When AlSb is calculated with r2SCAN, the electron band mass is 0.33 m_0. In experiments on it, the electron mass is 0.39 m_e (zincblende, X minimum).
When a Zn atom occupying a Ga lattice site (site 1 of 2) in AlGa₂P₃ (space group P3m1) (substituted fraction x = 1/8) is calculated with PBEsol, the energy of substitution is 1.00 eV.
We ran r²SCAN+rVV10 on the MgO (110) surface (17.9 Å thick film) and found that its E_vac − E_VBM is 4.87 eV. In experiments on MgO (Fm-3m), the ionisation energy is 6.7 eV (MIES).
When Nb substituting for Ge (site 1 of 2) in HfZrGe2O8 (space group I-4) (1 in 4) is calculated with PBE (remark: doubtful), the largest local magnetic moment (spin contribution) is 0.668 μB.
We ran PBE0@PBE on the antifluorite Li₂Se (111) surface (6.9 Å thick film) and found that its computed E_gap is 4.73 eV.
When the Pb₄S₂SeTe (112̄0) surface (space group R3m) (8.8 Å thick film) is calculated with r2SCAN, the computed E_gap is 1.54 eV.
When In2GaAl2P5 (space group R3m) is calculated with LDA (remark: doubtful: it includes the strain energy of another functional's geometry), the heat of formation is -0.40 eV per atom.
When an Ir atom occupying a Pt lattice site in Ni₄Pd₂PtMn (space group P4mm) (substituted fraction x = 1/4) is calculated with r2SCAN, the cell length a is 3.729 Å, the cell parameter along the c axis is 7.343 Å, the average nearest-neighbor distance at the 12-coordinate dopant site is 2.617 Å and the lattice volume change on a per-atom basis is -0.193 %.
We ran PBEsol on GaIn₃N₂As₂ (space group Fmm2) and found that its volumetric mass density is 6.198 g/cc, its avg. NN distance rNN is 2.198 Å, its cell length a is 7.486 Å, its b-axis length is 7.772 Å, its cell parameter along the c axis is 10.90 Å and its average distance from Ga to its 2 nearest neighbors is 1.998 Å.
We ran r2SCAN on the A-type Sc₂O₃ (0001) surface (5.5 Å thick film) and found that its conduction band minimum below the vacuum level is 2.95 eV.
When the Zn₂STe (112̄0) surface (space group P3m1) (6.1 Å thick film) is calculated with HSE06@PBE, the computed minimum direct band gap is 3.071 eV.
We ran SCAN on In₅Ag₄AuSn₂ (space group Cm) (remark: doubtful: it includes the strain energy of another functional's geometry) and found that its heat of formation is 0.00 eV per atom.